## orthorhombic Co2IrNi(1 1 0) slab [Pmmm, #47], 4.2 Å film
DFT-PBE results
remark: not the ground state
WF: 5.08 eV

## hexagonal SSeTi [P6_3mc, #186], ultrathin sheet, 1 layer
vdW-DF2 results
remark: doubtful
WF: 5.59 eV

## hexagonal Ti(11-20) slab [P6/mmm, #191], 9.1 Å film
DFT (LDA) results
WF: 4.35 eV
lab value: Ti (phase not stated): work function 4.16 eV (thermal work function, thermionic)

## YTi2Ga4 [I4/mmm], (101) surface, 8.3 Å film
DFT (LDA) results
WF: 4.60 eV